DFT results

With r2SCAN+D3(BJ), we obtain for the HfZrCN (100) surface (Pmn2₁, No. 31) (t_film = 9.7 Å) (remark: doubtful: it includes the strain energy of another functional's geometry) a γ_surf of 3.23 J m-2.
Calculations on the CoWP (010) surface (Pnma, No. 62) (t_film = 3.8 Å) with PET-OMat-S (machine-learned potential) yield a γ_surf of 2.25 J m-2.
With optB86b-vdW, we obtain for the wurtzite aluminium nitride (101̄0) surface (t_film = 10.8 Å) (remark: doubtful: it includes the strain energy of another functional's geometry) a γ_surf of 2.52 J m-2.
With PBEsol, we obtain for the (001) surface of high-temperature clinoenstatite (MgSiO3) (C2/c) (9.8 Å film) a γ_surf of 1.12 J m-2.
Calculations on the (010) surface of Co3Al4 (Cm) (5.4 Å film) with PBEsol yield a γ_surf of 2.33 J m-2.
With PW91, we obtain for the B27-titanium monoboride (001) surface (t_film = 9.1 Å) (remark: doubtful: it includes the strain energy of another functional's geometry) a γ_surf of 3.06 J m-2.
With PBE, we obtain for the MoMn (010) surface (Cmmm, No. 65) (t_film = 12.7 Å) (remark: doubtful: it includes the strain energy of another functional's geometry) a γ_surf of 2.57 J m-2.
Calculations on the (010) surface of Mg3ZnO4 (C2/m) (4.5 Å film) with PBEsol+D3(BJ) (remark: doubtful: it includes the strain energy of another functional's geometry) yield a γ_surf of 2.95 J m-2.
Calculations on the IrCuAl₄ (112̄0) surface (R3̄m, No. 166) (t_film = 4.1 Å) with PBE yield a γ_surf of 1.38 J m-2.
With PBE, we obtain for the YPdGe (110) surface (F4̄3m, No. 216) (t_film = 6.8 Å) a γ_surf of 1.07 J m-2.
Calculations on the (110) surface of AgCu (P4/nmm) (5.9 Å film) with EAM (force field) yield a γ_surf of 1.19 J m-2.
Calculations on the rutile hafnium dioxide (100) surface (t_film = 9.7 Å) with PET-MAD-S 1.6 (machine-learned potential) yield a γ_surf of 1.55 J m-2.
Calculations on the Sr₂TiSnO₆ (100) surface (I4/m, No. 87) (t_film = 5.6 Å) with PBE (remark: doubtful: it includes the strain energy of another functional's geometry) yield a γ_surf of 0.83 J m-2.
Calculations on the ordered K₀.₈Na₀.₂Cl (010) surface (Immm, No. 71) (t_film = 9.2 Å) with PET-OMAD-S (machine-learned potential) yield a γ_surf of 0.12 J m-2.
With PET-OMat-S (machine-learned potential), we obtain for the ordered Ge₀.₅Si₀.₅O₂ (110) surface (C222₁, No. 20) (t_film = 15.2 Å) a γ_surf of 0.92 J m-2.
With PBE, we obtain for the ordered PdGe₀.₅Si₀.₅ (100) surface (P2₁, No. 4) (t_film = 4.9 Å) (remark: doubtful: it includes the strain energy of another functional's geometry) a γ_surf of 0.58 J m-2.
With PBE, we obtain for the ordered Mg₀.₅Cd₀.₅O (110) surface (P4/mmm, No. 123) (t_film = 6.9 Å) a γ_surf of 0.49 J m-2.
Calculations on the Cr₃Fe₂ (100) surface (C2/m, No. 12) (t_film = 17.1 Å) with MEAM (force field) yield a γ_surf of 2.29 J m-2.
With PBEsol, we obtain for the (010) surface of Ge2BiSbTe5 (Cm) (12.3 Å film) (remark: doubtful: it includes the strain energy of another functional's geometry) a γ_surf of 0.25 J m-2.
With PBE, we obtain for the HfSnO₄ (110) surface (C2/m, No. 12) (t_film = 11.3 Å) a γ_surf of 0.84 J m-2.
With PBE, we obtain for the rock-salt ytterbium(II) sulfide (001) surface (t_film = 8.5 Å) a γ_surf of 0.55 J m-2.
With PBE, we obtain for the platinum dibismuthide (100) surface (I4/mmm, No. 139) (t_film = 8.5 Å) (remark: doubtful: it includes the strain energy of another functional's geometry) a γ_surf of 0.53 J m-2.
With r²SCAN, we obtain for the In₂CO (112̄0) surface (P3m1, No. 156) (t_film = 3.7 Å) a γ_surf of 0.89 J m-2.
With PBEsol, we obtain for the FeCoNi (010) surface (Imm2, No. 44) (t_film = 3.5 Å) a γ_surf of 2.77 J m-2.
With PBEsol, we obtain for the MgScGaO₄ (112̄0) surface (R3m, No. 160) (t_film = 4.9 Å) a γ_surf of 1.35 J m-2.
With MACE-MPA-0 (machine-learned potential), we obtain for the bcc elemental iron (110) surface (t_film = 7.9 Å) a γ_surf of 2.36 J m-2. In the lab, Fe (Im-3m) shows a mean surface energy of 2.1 J/m² (generally measured just below the melting point).
With PBEsol, we obtain for the gamma-titanium monoaluminide (101) surface (P4/mmm, No. 123) (t_film = 13.9 Å) (remark: doubtful: it includes the strain energy of another functional's geometry) a γ_surf of 1.87 J m-2.
Calculations on the InAl₂P₃ (100) surface (Cmc2₁, No. 36) (t_film = 17.9 Å) with MACE-MPA-0 (machine-learned potential) yield a γ_surf of 0.73 J m-2.
With EAM (force field), we obtain for the Co₂Ag₂Al₃ (010) surface (Cm, No. 8) (t_film = 4.3 Å) a γ_surf of 1.38 J m-2.
Calculations on the aluminum orthophosphate (001) surface (P2₁, No. 4) (t_film = 4.5 Å) with WC (remark: doubtful: it includes the strain energy of another functional's geometry) yield a γ_surf of 0.43 J m-2.
Calculations on the LiAlSi (001) surface (P4/nmm, No. 129) (t_film = 13.2 Å) with rev-vdW-DF2 (remark: doubtful: it includes the strain energy of another functional's geometry) yield a γ_surf of 0.55 J m-2.
Calculations on the ruthenium metal (111) surface (Fm3̄m, No. 225) (t_film = 4.3 Å) with MACE-MPA-0 (machine-learned potential) yield a γ_surf of 2.15 J m-2.